DFT results

the reaction Co(acac)2(g) + 2 SiH3Cl(g) → CoSi2(s) + 2 CH3CCH(g) + 2 HCHO(g) + 2 CO(g) + 3 H2(g) + 2 HCl(g), acac: acetylacetonate by r2SCAN+rVV10//rev-vdW-DF2 (remark: this method missed its lab check, putting depositions too far uphill) => reaction energy (electronic) 9.56 eV, free energy of reaction, ΔGr, at 200 °C and a partial pressure of 1 bar for each gas 3.17 eV, free energy of reaction, ΔGr, at 300 °C and a partial pressure of 1 bar for each gas 2.01 eV, free energy of reaction, ΔGr, at 400 °C and a partial pressure of 1 bar for each gas 0.85 eV
conversion of adsorbed CH2CC and adsorbed oxygen into adsorbed CHCC and adsorbed OH on Rh(211) by rev-vdW-DF2 (remark: this method missed its lab check) => activation barrier from reactants adsorbed at infinite separation 1.26 eV
decomposition of the BH adsorbate to B and H adatoms on cobalt (0001) by rev-vdW-DF2 (remark: this method missed its lab check) => activation energy from the adsorbed reactant 0.66 eV
hydroxylated (111) surface of bixbyite-type In2O3, bearing 3.4 bridging OH groups per square nanometre, reaction O-H* + Si2Cl6 → O-Si(SiCl3)Cl2* + HCl (first ligand exchange; SiCl3 = trichlorosilyl), 1.78 nm² cell by HSE06-D3(BJ)//r2SCAN+rVV10 (remark: not checked against measurements; other bonds change too) => energy change on going from the separated reactants to the separated products -1.35 eV
LiPdGa2 (space group Fm-3m) by RPBE + Boltzmann transport with electron-phonon scattering (remark: the same calculation in r2SCAN missed its lab check on Hall coefficients for a constant mean free path) => ordinary low-field Hall coefficient RH at 295 K (negative for electrons) 0.677 ×10⁻¹⁰ m³/C, Hall mobility limited by electron-phonon scattering at T = 295 K 5.1 cm2/V·s
the gas-phase reaction SnCl3(NEt2) → SnCl2(NEt2) + Cl by a collision-limit estimate on r2SCAN-D4//PBE0-D3(BJ) (remark: not checked against measurements) => log10(k∞,max/s⁻¹) at 200 °C -16.9, log10(k∞,max/s⁻¹) at 300 °C -10.9, log10(k∞,max/s⁻¹) at 400 °C -6.7
cubic AlAs (aluminum arsenide) (space group F-43m, no. 216), glide on (111) with slip vector 1/6[11-2], in the glide set, under 3% compressive strain along the plane's normal, counting the work against that constant stress by PBEsol on r2SCAN geometries (remark: not checked against measurements) => unstable stacking-fault energy, relaxed only along the normal 1423 mJ/m², generalized stacking fault energy (GSFE) at the end of the slip path, relaxed only normal to the fault plane 29.1 mJ/m²
2×1-reconstructed clean Si(001), reaction Te (adatom) + Si (top layer) → Te (top layer) + Si (adatom) (an adatom's exchange into the top layer), 2.36 nm² cell by RPBE//r2SCAN+rVV10 (remark: not checked against measurements) => energy of the products relative to the reactants 0.77 eV
wurtzite Al0.67Sc0.33N(0001) sandwiched between short-circuited Zr(0001) electrodes, 8 cation planes thick, ordered alloy with zigzag chains of the rarer cation, hcp Zr strained to fit the film, single domain, at the interface that the polarization points away from by r2SCAN+rVV10 (remark: not checked against measurements; an interface reacted) => number of contacts per unit area between film N and electrode Zr atoms 43.4 per nm², d_min(N_film–Zr_electrode) 2.22 Å, mean interfacial bond length between film N and electrode Zr 2.32 Å, number of contacts per unit area between film Al and electrode Zr atoms 21.7 per nm², d_min(Al_film–Zr_electrode) 2.86 Å, mean interfacial bond length between film Al and electrode Zr 2.92 Å
polar orthorhombic (Pca21) ZrO2 with Zn on 9.38% of the cation sites and compensating vacancies on 4.69% of the O sites, stress-free, one quasi-random Zr29Zn3O61 cell by LDA => ⟨ε^S⟩, static relative permittivity 24.5, static dielectric tensor component ε11 at fixed strain, with 1 along the long axis a 21.6, static dielectric constant along b at fixed strain 24.9, static dielectric tensor component ε33 at fixed strain, with 3 along the polar axis c 27.1
surface reaction SiCl2CH3(a) → SiClCH3(a) + Cl(a) on the Si termination of TiSi(210) (unit cell axes b < c < a) by harmonic transition-state theory on r2SCAN+rVV10//rev-vdW-DF2 (remark: the same calculation in rev-vdW-DF2 missed its lab check on barriers) => base-10 logarithm of the forward reaction rate constant in s⁻¹ at 200 °C 11.4, base-10 logarithm of the forward reaction rate constant in s⁻¹ at 300 °C 11.7, base-10 logarithm of the forward reaction rate constant in s⁻¹ at 400 °C 11.9, 300 °C reverse rate constant per site at unit coverages, log10(k/s⁻¹) 11.4
O-deficient, Sc-doped monoclinic Hf0.5Zr0.5O2 (P21/c), 12.5% of cation sites holding Sc and 3.12% of O sites empty for charge neutrality, clamped to the polar phase's (001) plane at 0% biaxial strain, in its own lowest orientation, one quasi-random Hf14Zr14Sc4O62 cell by r2SCAN+rVV10 => ECN of O 3.4, average bond distance of O to its bonded neighbors 2.124 Å
Si dangling bond (backed by two Si and one O) with P in place of the Si near the interface of SiO2 on Si(001), 1.3 Å into the Si from interface 1 by HSE06 (remark: one site in one model; not checked against measurements) => passivation reaction energy (negative if exothermic) exchanging atoms with black P and Si (Fermi level at mid-gap of Si) -0.47 eV
α-aluminum oxide, defect pair of a native O interstitial and a native O interstitial (O_i–O_i), charge -1, spin 1/2, about C1 symmetry, nucleus: Al with 7 O at 1.89 to 2.17 Å, 1.91 Å from the atom with the most spin by HSE06 (remark: this charge is never the stable one; the isotropic part lacks core polarization) => principal ²⁷Al hyperfine coupling of smallest magnitude -38.7 MHz, principal ²⁷Al hyperfine coupling of second-largest magnitude -40.6 MHz, principal ²⁷Al hyperfine coupling of largest magnitude -42.2 MHz
the gas-phase dissociative ionization e⁻ + ZnEtBr → ZnBr + C2H5⁺ + 2 e⁻ by B2GP-PLYP-D3(BJ)//ωB97X-D3(BJ) (remark: not checked against measurements) => thermochemical onset at 0 K 10.92 eV
low-cristobalite SiO2(101) (single-silanol coverage: 4.9 nm⁻²), band of the O-H stretch of weakly hydrogen-bonded OH bonded to Hf and Si (one mode per cell) at the reacting site after the step Hf-O-H* + HfCl4 → Hf-O-HfCl3* + HCl (earlier: HfCl4 binds at O-H and loses Cl as HCl, then H2O replaces the grafted group's Cl with OH, releasing HCl (three times)), 1.6 nm² cell by rev-vdW-DF2 (remark: not checked against measurements; the product may have lower forms) => infrared band strength per cell for out-of-plane polarisation 0.2 km/mol
*CH3CH(CH3)CH3 → *CH3C(CH3)CH3 + *H over Ru(0001) by harmonic transition-state theory on RPBE//rev-vdW-DF2 => 300 °C reverse rate constant per site at unit coverages, log10(k/s⁻¹) 8.3, log10 of the reactive uptake coefficient per gas-surface collision at T = 300 °C -15.1
polar orthorhombic (Pca21) HfO2 with Al on 12.5% of the cation sites and F on 6.25% of the anion sites, stress-free, one quasi-random Hf28Al4O60F4 cell by r2SCAN (remark: not checked against measurements; a more distorted form of the stress-free polar phase is lower; uncertain, as one strain is very soft) => bulk modulus (Voigt–Reuss–Hill average) 159 GPa, Hill-averaged shear modulus 87 GPa
isolated neutral H–In diatomic system, lowest electronic state found, relative to the separate atoms by scalar-relativistic ωB97M-V (remark: not checked against measurements) => pair potential V(r) at r = 0.05 Å 9180.9 eV, pair potential V(r) at r = 0.07 Å 5733.2 eV, pair potential V(r) at r = 0.1 Å 3332.9 eV, pair potential V(r) at r = 0.125 Å 2302.8 eV, pair potential V(r) at r = 0.15 Å 1675.1 eV, pair potential V(r) at r = 0.2 Å 993.4 eV
SiCl3CH2CHCH2* → CH2CHCH2* + SiCl3* reaction on silicon-terminated PtSi(011) (axes b < a < c) by rev-vdW-DF2 (remark: not checked against measurements) => energy of reaction with all species adsorbed separately -0.43 eV
gaseous Ta(OEt)3, name: triethoxotantalum by B2GP-PLYP-D3(BJ)//ωB97X-D3(BJ) (remark: not checked against measurements) => IE_v 5.61 eV, IE_ad 5.49 eV
isolated neutral Mg–Re diatomic system, lowest electronic state found, relative to the separate atoms by scalar-relativistic ωB97M-V (remark: not checked against measurements; lacks spin-orbit coupling, which matters here) => pair potential V(r) at r = 0.9 Å 168.4 eV, pair potential V(r) at r = 1 Å 109.9 eV, pair potential V(r) at r = 1.1 Å 72.11 eV, pair potential V(r) at r = 1.2 Å 47.35 eV, pair potential V(r) at r = 1.3 Å 31.80 eV, pair potential V(r) at r = 1.4 Å 21.97 eV
the reaction tmeda* → CH3N(CH2)CH2CH2N(CH3)CH3* + H* on Al/Ni-terminated NiAl(110), tmeda: tetramethylethylenediamine by harmonic transition-state theory on RPBE//rev-vdW-DF2 => 300 °C reverse rate constant per site at unit coverages, log10(k/s⁻¹) 5.8, log10 of the reactive uptake coefficient per gas-surface collision at T = 300 °C -19.8
a-InGaZnO4 at a low density of 5.53 g/cm³, Zn atom (bonded to 4 O; 3.54 Å from the defect) at interstitial H (charge -1; as a hydroxyl; nearest metals Zn at 2.3 Å, In at 2.5 Å, In at 2.6 Å, In at 3.0 Å and Ga at 3.5 Å) by r2SCAN (remark: not checked against measurements; a learned potential made the glass; metals trap two of the electrons, and in HSE06 such forms are almost never as stable as charge +1; includes a lasting rearrangement of the glass; without the cell's charged background, about 0.2 eV higher per unit of positive charge; with the core hole its sign may differ) => initial-state Zn 1s binding energy relative to the average for zinc in the defect-free film -0.64 eV, initial-state ΔBE(Zn 1s) vs. the same atom without the defect -0.07 eV